Calculated properties

Compound & Symmetry & Theory & Result \\
\hline
MoSiO$_{5}$ & P4/n, #85 & r2SCAN meta-GGA & density 3.96 g/cm³; energy above competing phases 38 meV/atom; cohesive energy 5.94 eV/atom \\
LiYCl4 & I41/a & r²SCANh & formation energy -2.5 eV/atom \\
CoCr$_{2}$O$_{5}$ & C2/c, #15 & DFT (PBE) & density 5.27 g/cm³; energy above competing phases 25 meV/atom; cohesive energy 5.24 eV/atom; states at Fermi level 0.21 per eV per atom \\
LaPtPb & P6$_{3}$/mmc, #194 & r2SCAN meta-GGA & net magnetic moment 0.0 μB/atom \\
Y$_{2}$ZrO$_{5}$ & P2$_{1}$/m, #11 & r2SCAN meta-GGA & density 5.25 g/cm³; cohesive energy 7.34 eV/atom \\
rubidium lead bromide (RbPbBr$_{3}$) & R$\bar{3}$, #148 & r2SCAN meta-GGA & net magnetic moment 0.0 μB/atom \\
Mg2TiH6 & I4/mmm & r2SCAN meta-GGA & formation energy 0.0 eV/atom \\
Ru$_{2}$NbIn & Fm$\bar{3}$m, #225 & r2SCAN meta-GGA & density 10.68 g/cm³; cohesive energy 5.72 eV/atom; states at Fermi level 0.043 per eV per atom \\
Li$_{5}$YS$_{4}$ & R3m, #160 & r2SCAN meta-GGA & volume 18 Å³/atom \\
Co$_{2}$Pt$_{5}$Sn & P4/mmm, #123 & DFT (PBE) & density 16.54 g/cm³; energy above competing phases 34 meV/atom; cohesive energy 5.31 eV/atom; states at Fermi level 0.72 per eV per atom \\
Ni$_{2}$ZrAl & P6$_{3}$/mmc, #194 & r2SCAN meta-GGA & formation energy -0.6 eV/atom \\
LaHfF$_{7}$ & P2$_{1}$/m, #11 & r2SCAN meta-GGA & density 6.39 g/cm³; energy above competing phases 11 meV/atom; cohesive energy 6.08 eV/atom \\
Ta$_{4}$BTe & Cmcm, #63 & DFT (PBE) & volume 18 Å³/atom \\
Mn$_{2}$NF & Cm, #8 & r2SCAN meta-GGA & volume 12 Å³/atom \\
MnGe$_{4}$Te$_{5}$ & P3m1, #156 & r2SCAN meta-GGA & density 5.45 g/cm³; energy above competing phases 24 meV/atom; cohesive energy 3.16 eV/atom \\
CaAcV2O6 & Pmn21 & r2SCAN meta-GGA & density 6.62 g/cm³; energy above competing phases -6 meV/atom; cohesive energy 6.36 eV/atom; states at Fermi level 0.18 per eV per atom \\